Simulation summary

MoRuCu (I4mm), on the lattice of TaRuCu
functional: optB88-vdW
density of states within about 0.2 eV of the Fermi level: 1.240 states/eV per atom
mean Fermi velocity: 2.085 10⁵ m/s

ordered Ba₀.₅Sr₀.₅ (#221)
functional: r2SCAN+D4
computed band gap: 0.00 eV